Computed values

At the level of a mean-field microkinetic model on r²SCAN+rVV10//rev-vdW-DF2 (worse than guessing on published processes), thermal atomic layer deposition of ruthenium on Ru(101̄1) from Ru(chd)(CO)₃, O₃ and H₂ dosed in that order (doses: 10 Pa for 2 s then 100 Pa for 10 s then 100 Pa for 10 s, with 5 s purges, chd: 1,3-cyclohexadiene) (remark: this model missed its lab check; the precursor already loosens a ligand as it lands; the model has no sink for the precursor's carbon, so any that stays limits growth; saturation is unsure, as dense layers rebuild the surface) shows an ALD window lower temperature limit, 50–400 °C scan of 75 °C.
According to a mean-field microkinetic model on rev-vdW-DF2 (worse than guessing on published processes), thermal MoO₂Br₂/SiHCl₃/H₂ ALD of MoSi₂ on tetragonal MoSi₂(110) with Mo/Si termination (doses: 10 Pa for 2 s then 100 Pa for 10 s then 100 Pa for 10 s, with 5 s purges) (remark: this model missed its lab check; some by-products' volatility is assumed; the precursor may go on decomposing, so the real window may end far lower; the film may be impure; by-products leave only because the model's crowding weakens their binding) has an ALD window lower temperature limit, 50–400 °C scan of 400 °C and an upper bound of the ALD temperature window, 50–400 °C scan of 400 °C.